optB88-vdW//rev-vdW-DF2 run on Ir(Me-amd)(CO)2(ads) → Ir(CH3NC(CH3)NCH2)(CO)2(ads) + H(ads) on the Ir(111) surface precovered with 15.5 Zn atoms per nm², 1.61 nm² cell, Me-amd: N,N'-dimethylacetamidinate (remark: the same calculation in rev-vdW-DF2 missed its lab check on clean surfaces' barriers) finished: activation barrier relative to the adsorbed reactant = 1.62 eV, transition-state energy relative to the gas-phase reactant = 0.20 eV, change in apparent activation energy relative to the clean surface, both measured from the gas phase = 3.05 eV
RPBE//rev-vdW-DF2 run on elementary step CH3OH* → CH3O* + H* on the Ru(0001) surface precovered by 3.1 Me-amd nm⁻², 1.59 nm² cell, Me-amd: N,N'-dimethylacetamidinate (remark: the reactant is unbound in this method, so this means little) finished: activation barrier relative to the adsorbed reactant = 1.73 eV
r2SCAN+rVV10//rev-vdW-DF2 run on elementary step CH3CH2I* → CH3CHI* + H* on CH2CHCH2-covered Rh(111) with 3.0 preadsorbed CH2CHCH2 per nm², supercell area of 1.01 nm² (remark: the same calculation in rev-vdW-DF2 missed its lab check on clean surfaces' barriers; the barrier may be too high, as the path starts above the reactants' lowest state; the slab's lower magnetic state isn't used) finished: activation barrier relative to the adsorbed reactant = 0.92 eV